DFT results

* NaLiPdF5 (C2/c): r2SCAN meta-GGA net magnetization 0.0 μ_B/atom
* SrRu(PO4)2 (C2/m): r2SCAN meta-GGA net magnetization 0.0 μ_B/atom
* K3Sc2MoO6 (C2/m): r²SCAN+U electron effective mass me* along the a direction 0.99 m0, electron effective mass along [010] 1.0 m0, conduction-band effective mass normal to the (001) plane 17 m0
* Pd3Bi2 (Ibam): HSE06 hybrid DFT calculated SOC-corrected band gap 0.00 eV